Computed values

According to r²SCAN+rVV10, a (010)-oriented monoclinic Pb2FeBiO6 surface in C2/m, #12 (d_slab = 11.3 Å) (remark: not the ground state) has an EA of 4.85 eV.